DFT results

Formula  Space group  Case  Functional  Formation energy [eV per atom]  experimental value
LiCaC2N  Cm, No. 8  -  DFT (PBEsol)  -0.38  -
KPbF3  R3c, No. 161  -  PBE0  -2.58  -
NaAl2F7  Imma  -  r2SCAN meta-GGA  -3.67  -
CsK2Au3Bi2  C2/m, No. 12  -  r2SCAN+rVV10  -0.40  -
KAlTe2  P21/c, No. 14  -  r2SCAN+rVV10  -0.93  -
Ni3US4  Pm-3n, No. 223  spin polarization neglected  r2SCAN meta-GGA  -0.84  -
MoGeSi  I4mm, No. 107  -  r2SCAN meta-GGA  -0.26  -
CsTlAlF5  P-6m2, No. 187  -  r2SCAN meta-GGA  -3.19  -
Lu6FeGe2  P-62m  -  r2SCAN meta-GGA  -0.48  -
CrVMo2O6  R3, No. 146  -  r2SCAN+U+rVV10  -2.19  -
Ba2InGaO5  Imma, No. 74  -  r2SCAN meta-GGA  -2.47  -
Na5InS4  Pmn21, No. 31  -  r2SCAN meta-GGA  -1.21  -
copper(II) sulphide (CuS)  Fm-3m, No. 225  -  DFT (PBE)  -0.08  CuS (hexagonal, P63/mmc): formation enthalpy = -53 kJ/mol
Na2BeGeO4  Pc  -  DFT (PBE)  -2.00  -
LuMn6Sn6  P6/mmm, No. 191  -  r2SCAN meta-GGA  -0.17  -
FeCrS3  Pnma  -  r2SCAN+rVV10  -0.74  -
MgCr3HfN5  P21/m, No. 11  -  r2SCAN meta-GGA  -1.17  -
Hf9Re4Cu  P63/mmc, No. 194  -  r2SCAN meta-GGA  -0.33  -
Nb2PbC  P-3m1, No. 164  -  r2SCAN meta-GGA  -0.36  -
KNa5O3  I-4m2, No. 119  -  r2SCAN meta-GGA  -1.28  -
Lu2TiO5  C2/m  -  r2SCAN meta-GGA  -3.67  -
La2Rh3PtSi4  Ibam, No. 72  -  r2SCAN meta-GGA  -1.11  -
Ba2CrMoF6  I4/mmm  -  DFT (PBE)  -2.15  -
EuNi4Cu  P6/mmm  -  r2SCAN meta-GGA  -0.13  -
ordered CsAgLaBr0.5Cl4.5  C2, No. 5  -  r2SCAN+rVV10  -2.14  -
molybdenum(III) bromide (MoBr3)  P-62m, No. 189  -  r2SCAN+rVV10  -0.77  MoBr3 (phase not stated): formation enthalpy = -284 kJ/mol, or -0.736 eV/atom (298 K)
titanium(IV) oxide-II  -  -  r2SCANh  -3.36  TiO2 (rutile, P42/mnm): formation enthalpy = -225 kcal/mol (298 K)
SrRh2H7  I4/mmm, No. 139  spin polarization neglected  r2SCAN meta-GGA  -0.19  -
Rb3NiF6  C2/m, No. 12  -  r2SCAN+U  -2.63  -
CaMoO3(SeO3)  P3  -  r2SCAN+U  -1.99  -
NaAsTe2  R-3m, No. 166  -  r2SCAN meta-GGA  -0.41  -
monofluorosilane (SiH3F)  Pnma, No. 62  -  r2SCAN+D4  -0.81  -